Calculated properties

Within PET-OMAD-S+D3(BJ) (machine-learned potential), monoclinic TiSr2Ba2GeS8 (Pm, #6) is found to have a mean atomic volume of 24.6 Å³/atom. Within r2SCAN, tetragonal FeBa2F6 (I4/mmm, #139) (opposite spins on successive (110) layers) is found to have a maximum local spin moment of 3.645 μ_B and a ΔE relative to the FM-initialized calculation of -48.78 meV per Fe atom. Measurements on FeBa2F6 (I4/mmm) find an ordered moment of 3.46 μB (for Fe, 4.2 K). CdSn3O4 (I4mm) was studied in r2SCAN+D3(BJ), where its enthalpy of formation equals -1.30 eV/atom. Al2Se3S2 (Cm) was studied in rev-vdW-DF2, where its enthalpy of formation equals -0.64 eV/atom. hexagonal Na3Ba3P2Bi (P-62m, #189) (at p = 3 GPa) was studied in vdW-DF3-opt2, where its electron band mass equals 0.24 m0. Within r2SCAN, cubic SnInTa6 (Pm-3, #200) is found to have a density of 14.69 g/cm3, a nearest-neighbor distance averaged over all atoms of 2.726 Å, a cell parameter a of 5.303 Å and a ⟨d⟩ from the Ta site to its 14 NNs of 3.081 Å. Within GAM, rhombohedral Sc8Si4TeSe3 (R-3m, #166) is found to have a C44 of 58.09 GPa, a Poisson's ratio (Voigt–Reuss–Hill average) of 0.258, a v_L (polycrystal) of 5.420 km s⁻¹, an aggregate shear-wave velocity V_S of 3.096 km s⁻¹ and a θ_D^el of 371.2 K. Within HISS, Sc3Ag3VTe8 (R-3m) is found to have a computed electronic band gap of 0.00 eV. Within r2SCAN+D3(BJ), monoclinic C6H10S6 (C2, #5) (at p = 6 GPa) is found to have a mean atomic volume of 10.3 Å³/atom. rhombohedral RhV3Hf2 (R-3m, #166) (biaxially strained by +0.5% in the (0001) plane) was studied in HSE06, where its density of states N(E) averaged over approximately E_F ± 0.2 eV equals 0.272 states/eV per atom, its E_strain equals 0.635 meV per atom and its average in-plane stress (tensile positive) equals 1.335 GPa. monoclinic VSeS (Pm, #6) (constrained to the TaSeS lattice) was studied in rev-vdW-DF2, where its density of states N(E) averaged over approximately E_F ± 0.4 eV equals 0.625 states/eV per atom, its spin polarization ratio near the Fermi energy equals 3.23 % and its maximum local spin moment equals 0.862 μ_B. Within HSE12s, rhombohedral Ga2In2PSb3 (R-3m, #166) (remark: doubtful) is found to have a density of states N(E) averaged over approximately E_F ± 0.2 eV of 0.411 states/eV per atom. orthorhombic PdNbSi (Pnma, #62) (biaxially strained by +1.2% in the (010) plane) was studied in HSE06, where its mean atomic volume equals 15.1 Å³/atom. Within PBEsol+DMFT, Ti4NbCo5 (P4/mmm) (at 8 GPa) is found to have a largest screened d-shell local moment in the paramagnetic phase of 0.394 μ_B, a largest instantaneous d-shell moment m_inst of 1.746 μ_B and a m*/m_band of 1.453. cubic CoNiZrHf (F-43m, #216) was studied in PBEsol, where its C44 equals 43.32 GPa, its Poisson's ratio (Voigt–Reuss–Hill average) equals 0.382, its v_L (polycrystal) equals 4.624 km s⁻¹, its aggregate shear-wave velocity V_S equals 2.023 km s⁻¹ and its θ_D^el equals 273.0 K. Within HSE06, tetragonal CuMn4Hf5 (P4/mmm, #123) (uniaxial strain ε = +2.4% along [110]) is found to have a density of states N(E) averaged over approximately E_F ± 0.2 eV of 0.365 states/eV per atom, a spin polarization ratio near the Fermi energy of -20.06 % and a maximum local spin moment of 1.264 μ_B. Within rSCAN, WCo5PtAl (Amm2) is found to have a density of states N(E) averaged over approximately E_F ± 0.2 eV of 0.778 states/eV per atom, a spin polarization ratio near the Fermi energy of -42.83 % and a maximum local spin moment of 1.314 μ_B. Within r2SCAN, cubic In4CdLi3La4Mg4 (P-43m, #215) is found to have an enthalpy of formation of -0.39 eV/atom. orthorhombic GaAl2YN4 (Cmmm, #65) was studied in mTASK (remark: doubtful), where its hole conductivity effective mass (directional harmonic mean) equals 0.593 m0. monoclinic Au2Ni8Fe (C2/m, #12) was studied in MACE-MPA-0 (machine-learned potential), where its K_0 equals 179 GPa. YCuF6 (R-3) was studied in SevenNet-l3i5 (machine-learned potential), where its softest optical mode frequency at q = 0 (negative if unstable) equals 80.63 cm^-1. hexagonal MoMnP2 (P63/mmc, #194) was studied in HSE06 (remark: doubtful), where its mean atomic volume equals 15.7 Å³/atom. Within LDA, cubic PdPt7 (Fm-3m, #225) (ε_biax = +2.25% in the (001) plane, all other strains zero) is found to have a density of states N(E) averaged over approximately E_F ± 0.2 eV of 2.042 states/eV per atom. orthorhombic IrCo5Ti6 (Immm, #71) (uniaxial strain ε = -2% along [010]) was studied in PET-OMat-S (machine-learned potential), where its E_strain equals 2.565 meV per atom and its uniaxial tensile stress (negative in compression) equals -2.950 GPa.